Calculated properties

NbF5 on hydroxylated α-cristobalite SiO2(101) with 4.9 Q3 silanols per nm², intact molecule, surface coverage 0.61 nm^-2
functional: r²SCAN+rVV10
shortest adsorbate–surface Nb–O distance: 2.25 Å
shortest O-H···F hydrogen bond length, from surface H to acceptor F: 1.82 Å
largest Δr(Nb–F) upon adsorption: 0.067 Å

slab model of the orthorhombic Pca21 Hf0.5Zr0.5O2 (001) surface (free-standing, 12 cation layers), polar axis: c, ordering: alternate Hf/Zr planes, positive face: F⁻ added, negative face: O → F, count on each face: 1 per 26 Å² cell
functional: one-shot HSE06 on r²SCAN+rVV10 orbitals and geometries
remark: this method missed its lab check; the k-mesh can miss a band edge
ionisation energy I from bulk Ev at the surface with positive bound charge: 7.67 eV
bulk-referenced ionization potential of the negatively polarized surface: 8.13 eV

gas-phase dissociation BH3(PMe3) → BH3 + PMe3
functional: PBE0-D3(BJ)//ωB97X-D3(BJ)
remark: not checked against measurements
bond dissociation energy at 0 K: 1.88 eV

bare CoSi2(111), ending in a Si-Co-Si trilayer, surface Si atom (bonded to 3 Co and 2 Si, and to In of the adsorbate; level with the adsorbate-free surface's top heavy atom; one of 2 alike) beside reacted InCl3 (split into Cl2In (on Co and Si) and Cl (on Co and Si)), coverage 0.91 per nm²
functional: r²SCAN on r²SCAN+rVV10 geometries
remark: other products may be lower
ground-state QTAIM charge of Si: 0.37 e
Si Bader charge (core-hole state, incl. hole charge): -0.49 e